Crystal; Symmetry; Case; Theory; S (undoped, T = 600 K, τ⁻¹ ∝ DOS) [uV/K]
Sr2CaMgSn2; P-4m2; temperature: 600; scattering in proportion to the density of states in r2SCAN with spin-orbit coupling; 126
hexagonal KTaTe2; P6_3/mmc, hexagonal; temperature: 600, bands: hse06; Boltzmann transport with scattering in proportion to the density of states (r2SCAN's bands fitted to HSE06's, with spin-orbit coupling); 583
tetragonal SmH3; I4/mmm, tetragonal; temperature: 600; scattering in proportion to the density of states in r2SCAN with spin-orbit coupling; -106
BaSn2As2; R-3m; temperature: 600; scattering in proportion to the density of states in r2SCAN with spin-orbit coupling; 9
alpha-PdCl2; -; temperature: 600; scattering in proportion to the density of states in r2SCAN with spin-orbit coupling; 554
tetragonal CaNd3ON3; P4/mmm, tetragonal; temperature: 600; scattering in proportion to the density of states in PBE with spin-orbit coupling; -85
rhombohedral AlSnTe; R-3m, rhombohedral; temperature: 600; scattering in proportion to the density of states in r2SCAN with spin-orbit coupling; 72